Calculated properties

Within r²SCAN+D3(BJ), C7H5Br2NO2 (P-1) (-3% uniaxial strain along [001]) is found to have a maximum distance from Br to its first-shell neighbors of 1.897 angstrom.
C13H11Br2N2Sb (Cm) (-0.8% biaxial strain in the (001) plane) was studied in r²SCAN, where its maximum distance from Br to its first-shell neighbors equals 3.054 angstrom.
C26H12Br4GaS14 (P21/m) (+1.6% biaxial strain in the (001) plane) was studied in r²SCAN+D3(BJ), where its maximum distance from Br to its first-shell neighbors equals 2.345 angstrom.
Br4 Mn1 Rb2 (Fmmm) (-1% uniaxial strain along [001]) was studied in r²SCAN, where its maximum distance from Br to its first-shell neighbors equals 2.673 angstrom and its mean lateral strain ε_lat equals 0.282 %.
Br2 Cl1 Ti1 (Amm2) (-1% biaxial strain in the (100) plane) was studied in HSE06+D3, where its maximum distance from Br to its first-shell neighbors equals 2.595 angstrom and its out-of-plane strain normal to (100) equals 0.095 %.
As2 Br1 Cl1 Sr4 (P-1) (at 6 GPa) was studied in HSE, where its maximum distance from Br to its first-shell neighbors equals 3.162 angstrom and its dilatation ΔV/V equals -12.60 %.
Within r²SCAN+D3(BJ), C10H10Br4 (P21/c) (at 2 GPa) is found to have a maximum distance from Br to its first-shell neighbors of 1.990 angstrom and a dilatation ΔV/V of -10.17 %.
C4H5BrClN3 (P-1) (at 1.5 GPa) was studied in r²SCAN+D3(BJ), where its maximum distance from Br to its first-shell neighbors equals 1.879 angstrom and its dilatation ΔV/V equals -8.244 %.
Br4 Li2 Mg1 (Cmmm) (+1.6% uniaxial strain along [010]) was studied in HSE, where its maximum distance from Br to its first-shell neighbors equals 2.807 angstrom and its mean lateral strain ε_lat equals -0.426 %.
Within r²SCAN+D3(BJ), C10H4Br4N2 (Cc) (at 6 GPa) is found to have a maximum distance from Br to its first-shell neighbors of 1.892 angstrom and a dilatation ΔV/V of -21.03 %.
Within HSE, LiSb3O4Br2 (Amm2) (+1% biaxial strain in the (100) plane) is found to have a maximum distance from Br to its first-shell neighbors of 4.414 angstrom and an out-of-plane strain normal to (100) of -0.174 %.
GaBr2 (C2/m) (at 6 GPa) was studied in r²SCAN+rVV10, where its maximum distance from Br to its first-shell neighbors equals 2.419 angstrom and its dilatation ΔV/V equals -17.78 %.
Br1 Pd1 S1 (C2/m) (-1.5% biaxial strain in the (001) plane) was studied in r²SCAN+rVV10, where its maximum distance from Br to its first-shell neighbors equals 2.502 angstrom and its out-of-plane strain normal to (001) equals 1.527 %.
Within r²SCAN+D3(BJ), CBr4N2S3 (Pna21) is found to have a maximum distance from Br to its first-shell neighbors of 2.677 angstrom.
C8H6BrN3O2 (P-1) (+1.2% biaxial strain in the (001) plane) was studied in r²SCAN+D3(BJ), where its maximum distance from Br to its first-shell neighbors equals 1.895 angstrom and its out-of-plane strain normal to (001) equals -0.872 %.
Within r²SCAN, orthorhombic CsPbBr3 (Pnma) is found to have a maximum distance from Br to its first-shell neighbors of 3.237 angstrom.